DFT (r2SCAN) predicts that Sc2Ru6C (Fm-3m) (wavelength: 633, thickness: 10) has a smallest principal plasma frequency ħω_p of 4.86 eV, a 633 nm reflectivity of 56 %, a localised surface plasmon Q factor (−ε1/ε2) for 633 nm light of 0.04, a lightness in CIE L*a*b* colour space of 82, a red–green coordinate a* of -9 and a b* of 14. DFT (PBEsol) gives Lu3SnC (Pm-3m) a bulk resistivity at room temperature of 25.9 μΩ cm. DFT (r2SCAN) predicts that niobium(V) oxynitride (NbON) (I4_1md) has a formation energy from the elements of -1.90 eV atom⁻¹. DFT (PBE) predicts that Zr3SnN (P6_3/mmc) has a total magnetic moment per atom of 0.00 Bohr magnetons per atom. r2SCAN, static, by perturbation theory gives GaAsP2O8 (C2) a static Kurtz–Perry effective NLO coefficient dKP of 0.69 pm/V and a static SHG d_max (parallel polarizations) of 0.94 pm/V. DFT (r2SCAN) gives Nb3SbS6 (P6322) an atomic volume of 20.4 A^3/atom. DFT (r2SCAN) predicts that PrBiO3 (Pnma) (remark: without LO-TO splitting) has a highest Γ-point phonon frequency of 546 1/cm. DFT (r2SCAN) predicts that nitryl chloride (NO2Cl) (P2_1) has a Cl EFG Vzz of 45.78 10²¹ V/m², a chlorine quadrupole asymmetry parameter of 0.14, a ³⁵Cl nuclear quadrupole resonance frequency of 45.36 MHz and a magnitude of the quadrupole coupling constant (QCC) of ³⁵Cl of 90.44 MHz. phonons alone in PBEsol, at 300 K gives NiCuZn (Pmm2) a 300 K mean free path of conduction electrons of 23.4 nm. hybrid DFT (HSE06) predicts that Zn6SnO8 (Fm-3m) has an n-type Fermi surface complexity factor Nv*K* from HSE06 of 1.0, an electron density-of-states effective mass (HSE06) of 0.25 m_e, a smallest principal electron effective mass (HSE06) of 0.25 m_e, a HSE06 conduction-band effective mass in the heavy-mass direction of 0.25 m_e, an assured HSE06 conduction-band complexity factor of 1.0 and an assured electron density-of-states effective mass (HSE06) of 0.25 m_e. DFT (r2SCAN) predicts that lithium indium double tungstate (LiInW2O8) (C2/c) has a high-frequency dielectric constant ε∞ of 4.36, a lowest zone-center optical phonon frequency of 72 1/cm, a wavenumber of the highest vibrational mode at the Brillouin zone center with TO–LO splitting of 930 1/cm and an average polar-mode frequency ⟨ω⟩ of 241 1/cm. DFT (r2SCAN) predicts that AlNbV2O9 (C2/m) has a formation energy from the elements of -2.70 eV atom⁻¹.